solid Zr(C15H28N3)2(NMe2)2 (C15H28N3 has SMILES CN(C)C(=NC1CCCCC1)[N-]C1CCCCC1), molecular crystal, space group P21/c, 4 formula units per primitive cell by rev-vdW-DF2 → average Zr–N bond length 2.241 Å, nearest H–H distance between neighbouring molecules 2.13 Å, minimum intermolecular C–H distance 2.71 Å, nearest C–C distance between neighbouring molecules 3.58 Å